Simulation summary

When Sr on Al's site in wurtzite AlN (P63mc) (charge +1, spin 1, about Cs symmetry, nucleus: Al with 4 N at 1.85 to 1.94 Å, 1.94 Å from the atom with the most spin, mean of 2 alike) is calculated with PBEsol on HSE06 geometries (remark: the isotropic part lacks core polarization), the isotropic hyperfine parameter a for ²⁷Al is -6.86 MHz and the axial part b of the aluminum-27 hyperfine interaction (A∥ = A_iso + 2b) is 0.28 MHz.